Calculated properties

formula & system & functional & remark & result \\
\hline
amorphous oxide of Ga and Zn in the atomic ratio 1:5 & Zn atom (neighbours O at 1.95, 1.95, 2.03 and 2.06 Å; nearest metal Ga at 2.72 Å; 4.51 Å from the defect) at interstitial H (charge 0; as H on metal; nearest metals Zn at 1.7 Å, Zn at 1.8 Å, Zn at 3.0 Å, Zn at 3.2 Å and Zn at 3.3 Å) & LAK on r²SCAN geometries & a learned potential made the glass; this form is never the stable one in HSE06 & atomic s spin population ρ_s in the PAW sphere -0.001 electrons; n_p↑ − n_p↓ within the atomic PAW sphere -0.001 electrons; on-site d spin population (PAW sphere) 0.004 electrons \\
amorphous InGaZnO4 of low density (5.24 g/cm³) & In atom (neighbours O at 2.09, 2.12, 2.12, 2.29 and 2.34 Å; nearest metal Zn at 3.10 Å; 2.35 Å from the defect) at an O vacancy (charge +1; the missing O was bonded to 2 In, 1 Ga and 1 Zn; nearest metals Ga at 1.8 Å, Zn at 2.3 Å, In at 2.4 Å, In at 3.1 Å and Ga at 3.7 Å) & HSE06 on r²SCAN geometries & a learned potential made the glass; this form is never the stable one in HSE06 & atomic s spin population ρ_s in the PAW sphere 0.007 electrons; n_p↑ − n_p↓ within the atomic PAW sphere 0.002 electrons; on-site d spin population (PAW sphere) 0.001 electrons \\
amorphous In-Ga-Zn-O (In:Ga:Zn = 2:1:2) & O atom (neighbours Ga at 1.84 Å (which has 3 O), Zn at 2.01 Å (4 O), In at 2.23 Å (5 O), Ga at 2.31 Å (5 O); 2.82 Å from the defect) at an O vacancy (charge +1; the missing O was bonded to 2 Ga and 1 Zn; nearest metals Ga at 1.6 Å, Ga at 1.9 Å, Zn at 2.1 Å, Zn at 3.0 Å and In at 3.2 Å) & DFT-r2SCAN & a learned potential made the glass; this form is never the stable one in HSE06 & atomic s spin population ρ_s in the PAW sphere 0.004 electrons; n_p↑ − n_p↓ within the atomic PAW sphere 0.049 electrons \\
Ga₂O₃ in the amorphous phase & Ga atom (neighbours O at 1.82, 1.89 and 1.92 Å; nearest metal Ga at 3.02 Å; 1.72 Å from the defect) with the most spin in its sphere at an O vacancy (charge +1; the missing O was bonded to 3 Ga; nearest metals Ga at 1.7 Å, Ga at 2.0 Å, Ga at 2.3 Å, Ga at 3.1 Å and Ga at 3.2 Å) & LAK on r²SCAN geometries & a learned potential made the glass; this form is never the stable one in HSE06 & atomic s spin population ρ_s in the PAW sphere 0.164 electrons; n_p↑ − n_p↓ within the atomic PAW sphere 0.125 electrons; on-site d spin population (PAW sphere) -0.002 electrons \\
amorphous In-Ga-Zn oxide (In:Ga:Zn = 1:3:6) & O atom (neighbours Zn at 1.98 Å (which has 4 O), Zn at 1.99 Å (4 O), Zn at 2.03 Å (5 O), In at 2.08 Å (4 O); 1.53 Å from the defect) at an O vacancy (charge +1; the missing O was bonded to 1 In, 1 Ga and 2 Zn; nearest metals Ga at 1.8 Å, In at 2.0 Å, Zn at 2.1 Å, Zn at 2.1 Å and Zn at 3.5 Å) & HSE06 on r²SCAN geometries & a learned potential made the glass; this form is never the stable one in HSE06 & atomic s spin population ρ_s in the PAW sphere 0.009 electrons; n_p↑ − n_p↓ within the atomic PAW sphere 0.050 electrons \\
amorphous In-Ga-Zn oxide (In:Ga:Zn = 2:3:1) & O atom (neighbours Ga at 1.84 Å (which has 5 O), Zn at 2.00 Å (5 O), In at 2.20 Å (5 O), In at 2.20 Å (6 O); 2.96 Å from the defect) at an O vacancy (charge +1; the missing O was bonded to 2 In and 2 Ga; nearest metals In at 2.0 Å, In at 2.4 Å, Ga at 2.4 Å, Ga at 2.7 Å and Zn at 3.1 Å) & DFT-r2SCAN & a learned potential made the glass; it may ionize in a larger cell; this form is never the stable one in HSE06 & atomic s spin population ρ_s in the PAW sphere 0.006 electrons; n_p↑ − n_p↓ within the atomic PAW sphere 0.034 electrons \\
amorphous In-Ga-Zn-O (In:Ga:Zn = 2:1:1) & O atom (neighbours Ga at 1.89 Å (which has 4 O), Zn at 1.90 Å (3 O), Ga at 1.93 Å (4 O); 2.42 Å from the defect) at an O vacancy (charge +1; the missing O was bonded to 1 In, 2 Ga and 1 Zn; nearest metals Ga at 1.8 Å, Ga at 1.9 Å, In at 2.2 Å, Zn at 2.2 Å and In at 3.7 Å) & LAK on r²SCAN geometries & a learned potential made the glass; this form is never the stable one in HSE06 & atomic s spin population ρ_s in the PAW sphere 0.006 electrons; n_p↑ − n_p↓ within the atomic PAW sphere 0.043 electrons \\
amorphous oxide of In and Ga in the atomic ratio 1:5 & In atom (neighbours O at 2.06, 2.11, 2.14, 2.14, 2.41 and 2.52 Å; nearest metal Ga at 2.92 Å; 3.45 Å from the defect) at interstitial H (charge 0; as H on metal; nearest metals Ga at 2.2 Å, Ga at 2.9 Å, In at 3.1 Å, Ga at 3.3 Å and Ga at 3.3 Å) & DFT-r2SCAN & a learned potential made the glass; the structure isn't a minimum in HSE06; this form is never the stable one in HSE06 & atomic s spin population ρ_s in the PAW sphere 0.000 electrons; n_p↑ − n_p↓ within the atomic PAW sphere 0.000 electrons; on-site d spin population (PAW sphere) 0.000 electrons \\
amorphous In-Ga-Zn-O (In:Ga:Zn = 4:2:3) & O atom (neighbours Zn at 1.90 Å (which has 4 O), In at 2.12 Å (5 O), In at 2.15 Å (5 O); 2.33 Å from the defect) at interstitial H (charge 0; as H on metal; nearest metals Zn at 1.7 Å, In at 2.4 Å, Zn at 3.0 Å, In at 3.2 Å and Zn at 3.2 Å) & LAK on r²SCAN geometries & a learned potential made the glass; the structure isn't a minimum in HSE06; this form is never the stable one in HSE06 & atomic s spin population ρ_s in the PAW sphere 0.007 electrons; n_p↑ − n_p↓ within the atomic PAW sphere 0.147 electrons \\
amorphous oxide of Ga and Zn in the atomic ratio 1:1 & Zn atom (neighbours O at 1.90, 1.98 and 1.99 Å; nearest metal Zn at 2.91 Å; 1.93 Å from the defect) with the most spin in its sphere at an O vacancy (charge +1; the missing O was bonded to 1 Ga and 2 Zn; nearest metals Ga at 1.6 Å, Zn at 1.9 Å, Zn at 1.9 Å, Zn at 3.4 Å and Zn at 3.5 Å) & DFT-r2SCAN & a learned potential made the glass; this form is never the stable one in HSE06 & atomic s spin population ρ_s in the PAW sphere 0.053 electrons; n_p↑ − n_p↓ within the atomic PAW sphere 0.052 electrons; on-site d spin population (PAW sphere) 0.005 electrons \\
amorphous In-Ga-Zn oxide (In:Ga:Zn = 3:1:2) & In atom (neighbours O at 2.12, 2.14, 2.17, 2.19, 2.25 and 2.36 Å; nearest metal Zn at 3.02 Å; 3.52 Å from the defect) at interstitial H (charge 0; as H on metal; nearest metals Zn at 1.7 Å, Zn at 1.9 Å, In at 2.7 Å, Ga at 3.1 Å and In at 3.3 Å) & LAK on r²SCAN geometries & a learned potential made the glass; the structure isn't a minimum in HSE06; this form is never the stable one in HSE06 & atomic s spin population ρ_s in the PAW sphere -0.001 electrons; n_p↑ − n_p↓ within the atomic PAW sphere -0.001 electrons; on-site d spin population (PAW sphere) 0.000 electrons \\
amorphous In-Ga-Zn-O (In:Ga:Zn = 2:1:3) & O atom (neighbours Ga at 1.86 Å (which has 4 O), In at 2.16 Å (5 O), In at 2.23 Å (6 O), In at 2.33 Å (6 O); 2.77 Å from the defect) at an O vacancy (charge +1; the missing O was bonded to 2 In, 1 Ga and 1 Zn; nearest metals Ga at 1.8 Å, In at 2.3 Å, In at 2.4 Å, Zn at 2.5 Å and Ga at 3.2 Å) & HSE06 on r²SCAN geometries & a learned potential made the glass; it may ionize in a larger cell; this form is never the stable one in HSE06 & atomic s spin population ρ_s in the PAW sphere 0.007 electrons; n_p↑ − n_p↓ within the atomic PAW sphere 0.035 electrons \\
amorphous oxide of In and Zn in the atomic ratio 1:2 & In atom (neighbours O at 2.08, 2.10, 2.11 and 2.17 Å; H at 1.95 Å; nearest metal Zn at 2.98 Å; 1.95 Å from the defect) at an O vacancy holding two H (charge +1; as two H on metals; the missing O was bonded to 2 In and 2 Zn; nearest metals Zn at 1.9 Å, In at 2.1 Å, In at 2.3 Å, Zn at 3.0 Å and Zn at 3.4 Å) & DFT-r2SCAN & a learned potential made the glass; this form is never the stable one in HSE06 & atomic s spin population ρ_s in the PAW sphere -0.001 electrons; n_p↑ − n_p↓ within the atomic PAW sphere 0.001 electrons; on-site d spin population (PAW sphere) 0.001 electrons \\
amorphous oxide of In and Zn in the atomic ratio 1:5 & O atom (neighbours Zn at 2.01 Å (which has 4 O), Zn at 2.02 Å (4 O), In at 2.06 Å (4 O), Zn at 2.07 Å (4 O); 2.97 Å from the defect) at an O vacancy (charge +1; the missing O was bonded to 2 In and 2 Zn; nearest metals Zn at 2.0 Å, In at 2.3 Å, Zn at 2.5 Å, In at 2.9 Å and Zn at 3.3 Å) & DFT-r2SCAN & a learned potential made the glass; it may ionize in a larger cell; this form is never the stable one in HSE06 & atomic s spin population ρ_s in the PAW sphere 0.008 electrons; n_p↑ − n_p↓ within the atomic PAW sphere 0.054 electrons \\
amorphous oxide of Ga and Zn in the atomic ratio 2:1 & Ga atom (neighbours O at 1.81, 1.85, 1.88 and 1.94 Å; nearest metal Ga at 2.79 Å; 4.61 Å from the defect) at an O vacancy holding one H (charge 0; as H on metal; the missing O was bonded to 2 Ga and 1 Zn; nearest metals Zn at 1.9 Å, Ga at 2.0 Å, Ga at 2.5 Å, Ga at 2.7 Å and Ga at 3.2 Å) & DFT-r2SCAN & a learned potential made the glass; this form is never the stable one in HSE06 & atomic s spin population ρ_s in the PAW sphere 0.001 electrons; n_p↑ − n_p↓ within the atomic PAW sphere 0.000 electrons; on-site d spin population (PAW sphere) 0.001 electrons \\
amorphous In-Ga-Zn-O (In:Ga:Zn = 1:3:2) & Ga atom (neighbours O at 1.79, 1.82 and 1.83 Å; nearest metal In at 2.87 Å; 2.52 Å from the defect) with the most spin in its sphere at an O vacancy holding one H (charge 0; as H on metal; the missing O was bonded to 2 Ga and 1 Zn; nearest metals Ga at 1.9 Å, Zn at 1.9 Å, Ga at 2.5 Å, Ga at 3.2 Å and In at 3.4 Å) & HSE06 on r²SCAN geometries & a learned potential made the glass; this form is never the stable one in HSE06 & atomic s spin population ρ_s in the PAW sphere 0.056 electrons; n_p↑ − n_p↓ within the atomic PAW sphere 0.079 electrons; on-site d spin population (PAW sphere) 0.016 electrons \\
amorphous oxide of In and Ga in the atomic ratio 1:2 & In atom (neighbours O at 2.10, 2.11, 2.12, 2.14 and 2.15 Å; nearest metal Ga at 2.93 Å; 4.26 Å from the defect) at an O vacancy holding two H (charge +1; as two H on metals; the missing O was bonded to 1 In and 2 Ga; nearest metals Ga at 1.8 Å, In at 2.4 Å, In at 3.1 Å, Ga at 3.3 Å and Ga at 3.4 Å) & HSE06 on r²SCAN geometries & a learned potential made the glass; this form is never the stable one in HSE06 & atomic s spin population ρ_s in the PAW sphere 0.001 electrons; n_p↑ − n_p↓ within the atomic PAW sphere 0.001 electrons; on-site d spin population (PAW sphere) 0.000 electrons \\
amorphous oxide of In and Zn in the atomic ratio 1:1 & O atom (neighbours Zn at 2.03 Å (which has 4 O), In at 2.09 Å (5 O), In at 2.23 Å (6 O); 2.93 Å from the defect) at an O vacancy (charge +1; the missing O was bonded to 3 In; nearest metals In at 1.9 Å, In at 2.1 Å, In at 2.7 Å, Zn at 3.0 Å and Zn at 3.3 Å) & LAK on r²SCAN geometries & a learned potential made the glass; this form is never the stable one in HSE06 & atomic s spin population ρ_s in the PAW sphere 0.004 electrons; n_p↑ − n_p↓ within the atomic PAW sphere 0.071 electrons \\
amorphous In-Ga-Zn-O (In:Ga:Zn = 1:1:2) & O atom (neighbours Ga at 1.82 Å (which has 3 O), Zn at 1.87 Å (4 O), Zn at 1.95 Å (4 O); 3.23 Å from the defect) at an O vacancy holding one H (charge 0; as H on metal; the missing O was bonded to 1 Ga and 3 Zn; nearest metals Zn at 1.8 Å, Ga at 1.8 Å, Zn at 2.9 Å, Zn at 3.4 Å and Zn at 3.4 Å) & HSE06 on r²SCAN geometries & a learned potential made the glass; this form is never the stable one in HSE06 & atomic s spin population ρ_s in the PAW sphere 0.006 electrons; n_p↑ − n_p↓ within the atomic PAW sphere 0.085 electrons \\
amorphous In-Ga-Zn-O (In:Ga:Zn = 3:1:1) & O atom (neighbours In at 2.03 Å (which has 4 O), In at 2.08 Å (4 O), In at 2.16 Å (6 O); 3.47 Å from the defect) at an O vacancy (charge +1; the missing O was bonded to 3 In and 1 Ga; nearest metals Ga at 1.7 Å, In at 2.2 Å, In at 2.5 Å, In at 2.9 Å and In at 3.4 Å) & HSE06 on r²SCAN geometries & a learned potential made the glass; this form is never the stable one in HSE06 & atomic s spin population ρ_s in the PAW sphere 0.006 electrons; n_p↑ − n_p↓ within the atomic PAW sphere 0.062 electrons \\
amorphous Ga-Zn oxide (Ga:Zn = 5:1) & O atom (neighbours Ga at 1.89 Å (which has 4 O), Ga at 1.94 Å (4 O), Zn at 2.01 Å (4 O); 2.6 Å from the defect) at an O vacancy holding one H (charge 0; as H on metal; the missing O was bonded to 3 Ga; nearest metals Ga at 1.6 Å, Ga at 1.7 Å, Ga at 1.9 Å, Zn at 3.2 Å and Ga at 3.3 Å) & LAK on r²SCAN geometries & a learned potential made the glass; this form is never the stable one in HSE06 & atomic s spin population ρ_s in the PAW sphere 0.021 electrons; n_p↑ − n_p↓ within the atomic PAW sphere 0.088 electrons \\
amorphous In-Ga-Zn-O (In:Ga:Zn = 5:1:6) & In atom (neighbours O at 2.08, 2.09, 2.18, 2.21 and 2.46 Å; nearest metal Zn at 2.99 Å; 2.4 Å from the defect) at an O vacancy (charge +1; the missing O was bonded to 4 In; nearest metals In at 1.7 Å, In at 2.2 Å, In at 2.3 Å, In at 2.4 Å and Zn at 3.7 Å) & LAK on r²SCAN geometries & a learned potential made the glass; it may ionize in a larger cell; this form is never the stable one in HSE06 & atomic s spin population ρ_s in the PAW sphere 0.014 electrons; n_p↑ − n_p↓ within the atomic PAW sphere 0.001 electrons; on-site d spin population (PAW sphere) 0.004 electrons \\
amorphous oxide of Ga and Zn in the atomic ratio 1:2 & Ga atom (neighbours O at 1.81, 1.86, 1.88 and 1.91 Å; nearest metal Zn at 2.84 Å; 4.48 Å from the defect) at an O vacancy (charge +1; the missing O was bonded to 2 Ga and 1 Zn; nearest metals Ga at 1.7 Å, Zn at 1.9 Å, Zn at 2.5 Å, Ga at 3.2 Å and Zn at 3.6 Å) & LAK on r²SCAN geometries & a learned potential made the glass; this form is never the stable one in HSE06 & atomic s spin population ρ_s in the PAW sphere 0.002 electrons; n_p↑ − n_p↓ within the atomic PAW sphere 0.002 electrons; on-site d spin population (PAW sphere) 0.001 electrons \\
amorphous oxide of In and Ga in the atomic ratio 1:1 & In atom (neighbours O at 2.05, 2.09, 2.12, 2.18 and 2.19 Å; nearest metal Ga at 3.12 Å; 4.66 Å from the defect) at an O vacancy (charge +1; the missing O was bonded to 3 Ga; nearest metals Ga at 1.8 Å, Ga at 2.5 Å, Ga at 2.7 Å, In at 3.0 Å and Ga at 3.3 Å) & HSE06 on r²SCAN geometries & a learned potential made the glass; it may ionize in a larger cell; this form is never the stable one in HSE06 & atomic s spin population ρ_s in the PAW sphere 0.006 electrons; n_p↑ − n_p↓ within the atomic PAW sphere 0.002 electrons; on-site d spin population (PAW sphere) 0.001 electrons \\
amorphous In-Ga-Zn-O (In:Ga:Zn = 1:1:4) & O atom (neighbours Ga at 1.85 Å (which has 3 O), Zn at 1.92 Å (4 O), In at 2.14 Å (6 O); 3.21 Å from the defect) at an O vacancy (charge +1; the missing O was bonded to 1 Ga and 2 Zn; nearest metals Zn at 1.8 Å, Ga at 1.9 Å, Zn at 2.3 Å, Zn at 3.5 Å and Zn at 3.6 Å) & HSE06 on r²SCAN geometries & a learned potential made the glass; this form is never the stable one in HSE06 & atomic s spin population ρ_s in the PAW sphere 0.003 electrons; n_p↑ − n_p↓ within the atomic PAW sphere 0.051 electrons \\
amorphous In-Ga-Zn oxide (In:Ga:Zn = 1:4:1) & O atom (neighbours Ga at 1.83 Å (which has 4 O), Ga at 1.86 Å (3 O), Zn at 1.86 Å (4 O); 3.09 Å from the defect) at an O vacancy (charge +1; the missing O was bonded to 2 Ga and 1 Zn; nearest metals Zn at 1.8 Å, Ga at 1.8 Å, Ga at 2.3 Å, Zn at 3.5 Å and In at 3.6 Å) & HSE06 on r²SCAN geometries & a learned potential made the glass; this form is never the stable one in HSE06 & atomic s spin population ρ_s in the PAW sphere 0.007 electrons; n_p↑ − n_p↓ within the atomic PAW sphere 0.048 electrons \\
amorphous oxide of In and Zn in the atomic ratio 5:1 & Zn atom (neighbours O at 1.97, 2.02, 2.07 and 2.08 Å; H at 1.70 Å; nearest metal Zn at 2.76 Å; 1.7 Å from the defect) at an O vacancy holding two H (charge +1; as two H on metals; the missing O was bonded to 3 In; nearest metals In at 2.1 Å, In at 2.1 Å, In at 2.2 Å, Zn at 3.3 Å and Zn at 3.4 Å) & HSE06 on r²SCAN geometries & a learned potential made the glass; the structure isn't a minimum in HSE06; this form is never the stable one in HSE06 & atomic s spin population ρ_s in the PAW sphere -0.013 electrons; n_p↑ − n_p↓ within the atomic PAW sphere 0.007 electrons; on-site d spin population (PAW sphere) 0.070 electrons \\
amorphous oxide of In and Zn in the atomic ratio 2:1 & In atom (neighbours O at 2.14, 2.15, 2.15, 2.15, 2.19 and 2.23 Å; nearest metal Zn at 2.88 Å; 4.49 Å from the defect) at interstitial H (charge 0; as H on metal; nearest metals Zn at 1.7 Å, In at 2.1 Å, Zn at 3.0 Å, Zn at 3.3 Å and In at 3.4 Å) & DFT-r2SCAN & a learned potential made the glass; the structure isn't a minimum in HSE06; this form is never the stable one in HSE06 & atomic s spin population ρ_s in the PAW sphere -0.001 electrons; n_p↑ − n_p↓ within the atomic PAW sphere 0.000 electrons; on-site d spin population (PAW sphere) 0.001 electrons \\
amorphous In-Ga-Zn-O (In:Ga:Zn = 1:2:1) & Zn atom (neighbours O at 1.90, 1.96, 2.07 and 2.34 Å; nearest metal Ga at 3.04 Å; 2.32 Å from the defect) at an O vacancy (charge +1; the missing O was bonded to 1 In, 2 Ga and 1 Zn; nearest metals Ga at 1.8 Å, Zn at 2.3 Å, Ga at 2.4 Å, In at 2.5 Å and Ga at 3.6 Å) & HSE06 on r²SCAN geometries & a learned potential made the glass; this form is never the stable one in HSE06 & atomic s spin population ρ_s in the PAW sphere 0.006 electrons; n_p↑ − n_p↓ within the atomic PAW sphere 0.008 electrons; on-site d spin population (PAW sphere) 0.005 electrons \\
amorphous In-Ga oxide (In:Ga = 3:1) & O atom (neighbours Ga at 1.91 Å (which has 5 O), In at 2.15 Å (5 O), In at 2.20 Å (5 O), In at 2.51 Å (6 O); 2.63 Å from the defect) at an O vacancy (charge +1; the missing O was bonded to 3 In and 1 Ga; nearest metals In at 2.1 Å, In at 2.1 Å, Ga at 2.4 Å, In at 2.6 Å and In at 3.6 Å) & HSE06 on r²SCAN geometries & a learned potential made the glass; it may ionize in a larger cell; this form is never the stable one in HSE06 & atomic s spin population ρ_s in the PAW sphere 0.006 electrons; n_p↑ − n_p↓ within the atomic PAW sphere 0.038 electrons \\